With CCSD(T)//ωB97X-D3(BJ), we obtain for the dissociative attachment process e + AsClBr → Br⁻ + AsCl in the gas phase (remark: not checked against measurements) a thermochemical threshold energy at 0 K of -0.75 eV.

Calculations on the gas-phase dissociative ionization e⁻ + PhPO3H2 → C6H6O2P (SMILES O=[P](O)c1ccccc1) + OH⁺ + 2 e⁻ (parent molecule: phenylphosphonic acid) with PBE0-D3(BJ)//ωB97X-D3(BJ) (remark: not checked against measurements) yield a thermochemical threshold energy at 0 K of 17.82 eV.

With ωB97M-V//ωB97X-D3(BJ), we obtain for the gas-phase dissociative electron attachment e⁻ + CuCp(NH3) → Cu(NH3)⁻ + Cp (remark: not checked against measurements) a thermochemical threshold energy at 0 K of 3.02 eV.

Calculations on ion-pair production in the gas phase (e + WCl5(AsH3) → WCl4(AsH3)⁺ + Cl⁻ + e) with PBE0-D3(BJ)//ωB97X-D3(BJ) (remark: not checked against measurements) yield a thermochemical threshold energy at 0 K of 6.83 eV.

With PBE0-D3(BJ)//ωB97X-D3(BJ), we obtain for the ionizing collision of an electron with a free TaI3 molecule producing TaI2 + I⁺ + 2e (remark: not checked against measurements; includes a large, rough spin-orbit shift; a ground state's spin is unsure) a thermochemical threshold energy at 0 K of 13.75 eV.

Calculations on loss of neutral CF3 on electron ionization of gas-phase Ge(CF3) to leave Ge⁺ and 2 free electrons with CCSD(T)//ωB97X-D3(BJ) (remark: not checked against measurements) yield a thermochemical threshold energy at 0 K of 10.35 eV.

Calculations on the gas-phase dissociative ionization e⁻ + SiMe(OEt) → SiMe + OEt⁺ (rearranged) + 2 e⁻ with PBE0-D3(BJ)//ωB97X-D3(BJ) (remark: not checked against measurements) yield a thermochemical threshold energy at 0 K of 10.86 eV.

Calculations on the dissociative attachment process e + H2CS → S⁻ + CH2 in the gas phase with r²SCAN-D4//ωB97X-D3(BJ) (remark: not checked against measurements) yield a thermochemical threshold energy at 0 K of 3.20 eV.

Calculations on the ionizing collision of an electron with a free MoFCl3 molecule producing MoCl3 + F⁺ + 2e with ωB97M-V//ωB97X-D3(BJ) (remark: not checked against measurements) yield a thermochemical threshold energy at 0 K of 22.00 eV.

Calculations on the gas-phase dissociative electron attachment e⁻ + BMeI → BMe + I⁻ with ωB97M-V//ωB97X-D3(BJ) (remark: not checked against measurements) yield a thermochemical threshold energy at 0 K of -0.65 eV.

Calculations on the gas-phase dissociative ionization e⁻ + In(OiPr)2 → In(OiPr) + OiPr⁺ (rearranged) + 2 e⁻ with B2GP-PLYP-D3(BJ)//ωB97X-D3(BJ) (remark: not checked against measurements) yield a thermochemical threshold energy at 0 K of 6.84 eV.

Calculations on the gas-phase ion-pair formation e⁻ + Hnacnac → CH3NHCCHC(CH3)NCH3⁺ + CH3⁻ + e⁻ (parent molecule: N,N'-dimethyl-2,4-pentanediimine (enamine)) with ωB97M-V//ωB97X-D3(BJ) (remark: not checked against measurements) yield a thermochemical threshold energy at 0 K of 10.02 eV.

With PBE0-D3(BJ)//ωB97X-D3(BJ), we obtain for the gas-phase dissociative electron attachment e⁻ + ZnEt(OSiH3) → ZnEt + SiH3O⁻ (remark: not checked against measurements) a thermochemical threshold energy at 0 K of 1.37 eV.

Calculations on the electron-attachment-induced fragmentation of vapor-phase WO2F into WO2⁻ and neutral F with CCSD(T)//ωB97X-D3(BJ) (remark: not checked against measurements; some of this molecule's thresholds have a large triples correction; spin-contaminated) yield a thermochemical threshold energy at 0 K of 4.08 eV.

Calculations on the gas-phase dissociative electron attachment e⁻ + Ta(SiMe3)F4 → Ta(SiMe3)F3⁻ + F with ωB97M-V//ωB97X-D3(BJ) (remark: not checked against measurements) yield a thermochemical threshold energy at 0 K of 4.89 eV.

With B2GP-PLYP-D3(BJ)//ωB97X-D3(BJ), we obtain for the dissociative attachment process e + TiF2(OH)2 → F⁻ + TiF(OH)2 in the gas phase (remark: not checked against measurements) a thermochemical threshold energy at 0 K of 2.39 eV.